Crystal  System  Theory  Remark  Result
amorphous InZnO_x (In/Zn = 1/5)  Zn atom (bonded to 4 O at 1.93 to 2.05 Å) (the 3rd highest in coupling of 3 such), melt-quench model no. 2, without defects  HSE06 on r2SCAN geometries  such values missed their lab check; a learned potential made the glass  electric quadrupole interaction constant C_Q(⁶⁷Zn) -18.1 MHz
amorphous In-Ga-Zn oxide (In:Ga:Zn = 1:1:2)  Zn atom (bonded to 4 O; to 5 O without the defect; 3.86 Å from the defect) at an O vacancy (charge +2; the missing O was bonded to 1 In, 1 Ga and 2 Zn; nearest metals Zn at 1.8 Å, In at 2.3 Å, Zn at 2.5 Å, Zn at 3.0 Å and Ga at 3.1 Å)  r2SCAN meta-GGA  such values missed their lab check; a learned potential made the glass; includes a lasting rearrangement of the glass  electric quadrupole interaction constant C_Q(⁶⁷Zn) 19.3 MHz; EFG asymmetry parameter η 0.33
non-crystalline InGaZnO4 formed by cooling at 270 kelvin per picosecond  Zn atom (bonded to 4 O; 3.01 Å from the defect) at interstitial H (charge -1; as H on metal; nearest metals Zn at 1.6 Å, In at 1.8 Å, Ga at 2.5 Å, Zn at 3.0 Å and In at 3.2 Å)  HSE06 on r2SCAN geometries  such values missed their lab check; a learned potential made the glass; usually not the lowest form at this charge  electric quadrupole interaction constant C_Q(⁶⁷Zn) 17.5 MHz
amorphous InZnO_x (In/Zn = 1/3)  Zn atom (bonded to 5 O; 3.91 Å from the defect) at interstitial H (charge +1; as a hydroxyl; nearest metals Zn at 2.1 Å, Zn at 2.4 Å, In at 2.6 Å, In at 2.7 Å and Zn at 2.7 Å)  HSE06 on r2SCAN geometries  such values missed their lab check; a learned potential made the glass; includes a lasting rearrangement of the glass  electric quadrupole interaction constant C_Q(⁶⁷Zn) -22.0 MHz
amorphous In-Ga-Zn oxide (In:Ga:Zn = 1:3:6)  Zn atom (bonded to 4 O; 3.31 Å from the defect) at interstitial H (charge -1; as H on metal; nearest metals Zn at 1.7 Å, Zn at 1.7 Å, Zn at 2.9 Å, Ga at 3.0 Å and Zn at 3.3 Å)  HSE06 on r2SCAN geometries  such values missed their lab check; a learned potential made the glass; usually not the lowest form at this charge; includes a lasting rearrangement of the glass  electric quadrupole interaction constant C_Q(⁶⁷Zn) 27.7 MHz
amorphous In-Ga-Zn-O (In:Ga:Zn = 1:1:4)  Zn atom (neighbours O at 1.95, 1.96 and 1.98 Å; H at 1.70 Å; nearest metal Zn at 2.86 Å; 1.7 Å from the defect) at an O vacancy holding one H (charge +1; as H on metal; the missing O was bonded to 4 Zn; nearest metals Zn at 1.9 Å, Zn at 2.1 Å, Zn at 2.4 Å, Zn at 2.8 Å and Zn at 2.9 Å)  r2SCAN meta-GGA  such values missed their lab check; a learned potential made the glass  electric quadrupole interaction constant C_Q(⁶⁷Zn) -5.8 MHz; EFG asymmetry parameter η 0.63
amorphous In-Ga-Zn-O (In:Ga:Zn = 3:1:1)  Zn atom (bonded to 4 O; 2.78 Å from the defect) at interstitial H (charge +1; as a hydroxyl; nearest metals Ga at 2.4 Å, Zn at 2.7 Å, Zn at 2.8 Å, Zn at 2.9 Å and Ga at 3.0 Å)  HSE06 on r2SCAN geometries  such values missed their lab check; a learned potential made the glass  electric quadrupole interaction constant C_Q(⁶⁷Zn) -23.1 MHz
amorphous In-Ga-Zn-O (In:Ga:Zn = 3:1:2)  Zn atom (bonded to 4 O at 1.91 to 2.07 Å), melt-quench model no. 2, without defects  HSE06 on r2SCAN geometries  such values missed their lab check; a learned potential made the glass  electric quadrupole interaction constant C_Q(⁶⁷Zn) -27.7 MHz
amorphous InZnO_x (In/Zn = 1/1)  Zn atom (bonded to 4 O; to 5 O without the defect; 2.28 Å from the defect) at interstitial H (charge +1; as a hydroxyl; nearest metals Zn at 2.3 Å, Zn at 2.5 Å, In at 2.6 Å, Zn at 2.9 Å and In at 2.9 Å)  LAK on r2SCAN geometries  such values missed their lab check; a learned potential made the glass  electric quadrupole interaction constant C_Q(⁶⁷Zn) -15.7 MHz
amorphous GaZnO_x (Ga/Zn = 1/5)  Zn atom (bonded to 4 O; 3.84 Å from the defect) at interstitial H (charge -1; as H on metal; nearest metals Zn at 1.6 Å, Zn at 1.7 Å, Zn at 2.2 Å, Zn at 2.8 Å and Zn at 3.2 Å)  r2SCAN meta-GGA  such values missed their lab check; a learned potential made the glass; usually not the lowest form at this charge; includes a lasting rearrangement of the glass  electric quadrupole interaction constant C_Q(⁶⁷Zn) 30.1 MHz; EFG asymmetry parameter η 0.60
amorphous GaZnO_x (Ga/Zn = 1/2)  Zn atom (bonded to 4 O; 3.33 Å from the defect) at an O vacancy holding one H (charge -1; as H on metal; the missing O was bonded to 1 Ga and 3 Zn; nearest metals Zn at 1.5 Å, Zn at 1.6 Å, Zn at 1.8 Å, Zn at 2.0 Å and Zn at 3.3 Å)  LAK on r2SCAN geometries  such values missed their lab check; a learned potential made the glass; metals trap two of the electrons, and in HSE06 such forms are almost never as stable as charge +1  electric quadrupole interaction constant C_Q(⁶⁷Zn) 12.5 MHz
amorphous In-Ga-Zn-O (In:Ga:Zn = 5:1:6)  Zn atom (bonded to 4 O; 3.55 Å from the defect) at interstitial H (charge -1; as a hydroxyl; nearest metals Zn at 2.4 Å, Zn at 2.5 Å, In at 2.6 Å, In at 2.6 Å and In at 3.1 Å)  r2SCAN meta-GGA  such values missed their lab check; a learned potential made the glass; it may ionize in a larger cell; metals trap two of the electrons, and in HSE06 such forms are almost never as stable as charge +1; includes a lasting rearrangement of the glass  electric quadrupole interaction constant C_Q(⁶⁷Zn) -20.6 MHz; EFG asymmetry parameter η 0.46
amorphous In-Ga-Zn oxide (In:Ga:Zn = 2:1:3)  Zn atom (bonded to 4 O; to 5 O without the defect; 3.13 Å from the defect) at an O vacancy holding one H (charge -1; as H on metal; the missing O was bonded to 1 In and 2 Zn; nearest metals Zn at 1.9 Å, Zn at 2.2 Å, In at 2.4 Å, In at 2.8 Å and Zn at 3.1 Å)  r2SCAN meta-GGA  such values missed their lab check; a learned potential made the glass; it may ionize in a larger cell; metals trap two of the electrons, and in HSE06 such forms are almost never as stable as charge +1  electric quadrupole interaction constant C_Q(⁶⁷Zn) -19.6 MHz; EFG asymmetry parameter η 0.83
amorphous In-Ga-Zn-O (In:Ga:Zn = 4:2:3)  Zn atom (neighbours O at 1.84, 1.91, 2.02 and 2.18 Å; nearest metal In at 2.98 Å; 3.22 Å from the defect) at interstitial H (charge +1; as a hydroxyl; nearest metals In at 2.7 Å, Ga at 2.7 Å, In at 2.8 Å, In at 2.8 Å and Ga at 3.2 Å)  r2SCAN meta-GGA  such values missed their lab check; a learned potential made the glass  electric quadrupole interaction constant C_Q(⁶⁷Zn) -33.3 MHz; EFG asymmetry parameter η 0.58